| formula | symmetry | method | result |
|---|---|---|---|
| orthorhombic Rh3V2Si | Cmmm, no. 65 | r2SCAN | 3d-projected electron count per V site in the occupied bands 3.8; centroid of the occupied V 3d PDOS (E_F = 0) -2.05 eV; 4d-projected electron count per Rh site in the occupied bands 8.3; centroid of the occupied Rh 4d PDOS (E_F = 0) -3.45 eV; 3p-projected electron count per Si site in the occupied bands 2.8; centroid of the occupied Si 3p PDOS (E_F = 0) -5.05 eV |
| rhombohedral Ni3Co6MoTi2 | R3m, no. 160 | r2SCAN | 3d-projected electron count per Ti site in the occupied bands 3.0; centroid of the occupied Ti 3d PDOS (E_F = 0) -2.57 eV; 4d-projected electron count per Mo site in the occupied bands 5.4; centroid of the occupied Mo 4d PDOS (E_F = 0) -3.54 eV; 3d-projected electron count per Co site in the occupied bands 7.9; centroid of the occupied Co 3d PDOS (E_F = 0) -2.15 eV |
| RbTlPuF6 | P-31c | r²SCAN+U | 4p-projected electron count per Rb site in the occupied bands 6.0; normalized first moment of the occupied Rb 4p projected density of states about the VBM -8.68 eV; 6s-projected electron count per Tl site in the occupied bands 1.9; normalized first moment of the occupied Tl 6s projected density of states about the VBM -2.32 eV; 6p-projected electron count per Tl site in the occupied bands 0.3; normalized first moment of the occupied Tl 6p projected density of states about the VBM -3.54 eV |
| monoclinic LiNa2Rb3I6 | C2/m, no. 12 | r²SCAN+rVV10 | 4p-projected electron count per Rb site in the occupied bands 6.0; normalized first moment of the occupied Rb 4p projected density of states about the VBM -9.65 eV; 5p-projected electron count per I site in the occupied bands 5.7; normalized first moment of the occupied I 5p projected density of states about the VBM -0.76 eV |
| orthorhombic ZrCuTlF7 | Cmcm, no. 63 | r²SCAN+U | 6s-projected electron count per Tl site in the occupied bands 1.9; normalized first moment of the occupied Tl 6s projected density of states about the VBM -1.30 eV; 6p-projected electron count per Tl site in the occupied bands 0.3; normalized first moment of the occupied Tl 6p projected density of states about the VBM -2.95 eV; 3d-projected electron count per Cu site in the occupied bands 9.1; normalized first moment of the occupied Cu 3d projected density of states about the VBM -2.92 eV |
| monoclinic Al2AuY2 | C2/m, no. 12 | r2SCAN | 4d-projected electron count per Y site in the occupied bands 2.0; centroid of the occupied Y 4d PDOS (E_F = 0) -1.85 eV; 5d-projected electron count per Au site in the occupied bands 9.5; centroid of the occupied Au 5d PDOS (E_F = 0) -5.32 eV; 3p-projected electron count per Al site in the occupied bands 2.5; centroid of the occupied Al 3p PDOS (E_F = 0) -2.14 eV |
| BaZn3 | P63/mmc | r2SCAN | 5p-projected electron count per Ba site in the occupied bands 6.0; centroid of the occupied Ba 5p PDOS (E_F = 0) -13.88 eV; 3d-projected electron count per Zn site in the occupied bands 10; centroid of the occupied Zn 3d PDOS (E_F = 0) -7.33 eV |
| tetragonal SnMoNb2 | P4_2/mmc, no. 131 | r2SCAN | 5p-projected electron count per Sn site in the occupied bands 2.8; centroid of the occupied Sn 5p PDOS (E_F = 0) -3.31 eV |
| Sr2Ni3PdGe4 | P-4m2 | r2SCAN | 4p-projected electron count per Ge site in the occupied bands 3.2; centroid of the occupied Ge 4p PDOS (E_F = 0) -2.99 eV |
| monoclinic C2H6O6Zn | P2_1/c, no. 14 | r²SCAN+rVV10 | 2p-projected electron count per O site in the occupied bands 4.9; normalized first moment of the occupied O 2p projected density of states about the VBM -3.55 eV |
| orthorhombic AgCuSr4N2 | Amm2, no. 38 | r2SCAN | 3d-projected electron count per Cu site in the occupied bands 9.9; centroid of the occupied Cu 3d PDOS (E_F = 0) -2.33 eV; 4d-projected electron count per Ag site in the occupied bands 9.9; centroid of the occupied Ag 4d PDOS (E_F = 0) -4.80 eV; 2p-projected electron count per N site in the occupied bands 4.8; centroid of the occupied N 2p PDOS (E_F = 0) -1.22 eV |
| Sr2EuAmO6 | P21/c | r2SCAN | 5f-projected electron count per Am site in the occupied bands 5.8; normalized first moment of the occupied Am 5f projected density of states about the VBM -1.36 eV; 2p-projected electron count per O site in the occupied bands 4.9; normalized first moment of the occupied O 2p projected density of states about the VBM -2.43 eV |
| La2AgBi | P4/mmm | r²SCAN+rVV10 | 5d-projected electron count per La site in the occupied bands 2.2; centroid of the occupied La 5d PDOS (E_F = 0) -1.97 eV; 4f-projected electron count per La site in the occupied bands 0.2; centroid of the occupied La 4f PDOS (E_F = 0) -1.53 eV; 4d-projected electron count per Ag site in the occupied bands 9.8; centroid of the occupied Ag 4d PDOS (E_F = 0) -4.95 eV |
| Ba2LaUO6 | I4/m | r²SCAN+U | 6d-projected electron count per U site in the occupied bands 1.6; normalized first moment of the occupied U 6d projected density of states about the VBM -3.83 eV; 5f-projected electron count per U site in the occupied bands 2.6; normalized first moment of the occupied U 5f projected density of states about the VBM -1.57 eV; 2p-projected electron count per O site in the occupied bands 4.8; normalized first moment of the occupied O 2p projected density of states about the VBM -2.81 eV |
| tetragonal PtNi3La2Si4 | P-4m2, no. 115 | r2SCAN | 5d-projected electron count per La site in the occupied bands 2.4; centroid of the occupied La 5d PDOS (E_F = 0) -2.92 eV; 4f-projected electron count per La site in the occupied bands 0.2; centroid of the occupied La 4f PDOS (E_F = 0) -2.11 eV; 3d-projected electron count per Ni site in the occupied bands 8.8; centroid of the occupied Ni 3d PDOS (E_F = 0) -2.19 eV |
| rhombohedral Fe2Mn7Zr3 | R-3m, no. 166 | r2SCAN | 4d-projected electron count per Zr site in the occupied bands 3.2; centroid of the occupied Zr 4d PDOS (E_F = 0) -1.90 eV; 3d-projected electron count per Mn site in the occupied bands 5.7; centroid of the occupied Mn 3d PDOS (E_F = 0) -2.69 eV; 3d-projected electron count per Fe site in the occupied bands 6.9; centroid of the occupied Fe 3d PDOS (E_F = 0) -2.07 eV |
| hexagonal Sn2Ga3RuSc3 | P-62m, no. 189 | r2SCAN | 3d-projected electron count per Sc site in the occupied bands 1.8; centroid of the occupied Sc 3d PDOS (E_F = 0) -1.93 eV; 4d-projected electron count per Ru site in the occupied bands 7.5; centroid of the occupied Ru 4d PDOS (E_F = 0) -2.08 eV; 4s-projected electron count per Ga site in the occupied bands 1.1; centroid of the occupied Ga 4s PDOS (E_F = 0) -6.80 eV |
| monoclinic AuY6S5 | C2/m, no. 12 | r2SCAN | 4d-projected electron count per Y site in the occupied bands 2.2; 5d-projected electron count per Au site in the occupied bands 9.5; centroid of the occupied Au 5d PDOS (E_F = 0) -5.51 eV; 3p-projected electron count per S site in the occupied bands 4.7; centroid of the occupied S 3p PDOS (E_F = 0) -5.24 eV |
| orthorhombic ZnPdLa | Pnma, no. 62 | r2SCAN | 3d-projected electron count per Zn site in the occupied bands 9.9; centroid of the occupied Zn 3d PDOS (E_F = 0) -7.25 eV |
| rhombohedral GaMn3Zr2 | R-3m, no. 166 | r2SCAN | 4p-projected electron count per Ga site in the occupied bands 2.8; centroid of the occupied Ga 4p PDOS (E_F = 0) -2.95 eV |
| C5H5BF3NO | P-1 | r²SCAN+rVV10 | 2p-projected electron count per C site in the occupied bands 2.7; normalized first moment of the occupied C 2p projected density of states about the VBM -4.83 eV; 1s-projected electron count per H site in the occupied bands 0.7; normalized first moment of the occupied H 1s projected density of states about the VBM -6.59 eV; 2p-projected electron count per B site in the occupied bands 0.8; normalized first moment of the occupied B 2p projected density of states about the VBM -7.00 eV |
| tetragonal AgPd9Cr2 | P4/mmm, no. 123 | r2SCAN | 3d-projected electron count per Cr site in the occupied bands 4.8; centroid of the occupied Cr 3d PDOS (E_F = 0) -1.82 eV; 4d-projected electron count per Pd site in the occupied bands 9.3; centroid of the occupied Pd 4d PDOS (E_F = 0) -2.63 eV; 4d-projected electron count per Ag site in the occupied bands 9.8; centroid of the occupied Ag 4d PDOS (E_F = 0) -4.27 eV |
| tetragonal Bi3InPd12 | P4/mmm, no. 123 | r2SCAN | 6s-projected electron count per Bi site in the occupied bands 1.7; centroid of the occupied Bi 6s PDOS (E_F = 0) -11.53 eV; 6p-projected electron count per Bi site in the occupied bands 2.9; centroid of the occupied Bi 6p PDOS (E_F = 0) -4.79 eV |
| monoclinic Al2Sr2Ge3 | C2/m, no. 12 | r2SCAN | 3p-projected electron count per Al site in the occupied bands 2.0; centroid of the occupied Al 3p PDOS (E_F = 0) -3.96 eV; 4s-projected electron count per Ge site in the occupied bands 1.5; centroid of the occupied Ge 4s PDOS (E_F = 0) -8.03 eV; 4p-projected electron count per Ge site in the occupied bands 3.5; centroid of the occupied Ge 4p PDOS (E_F = 0) -2.02 eV |